Formula, System, Functional, Remark, ¹⁷O quadrupole coupling constant (C_Q) [MHz]
amorphous form of InGaZnO4, "O atom (bonded to 2 In and 2 Zn; 3.53 Å from the defect) at an O vacancy (charge 0; the missing O was bonded to 2 In, 1 Ga and 1 Zn; nearest metals In at 2.0 Å, In at 2.1 Å, Ga at 2.4 Å, Zn at 2.4 Å and In at 3.2 Å)", HSE06 on r2SCAN geometries, such values missed their lab check; a learned potential made the glass, -2.72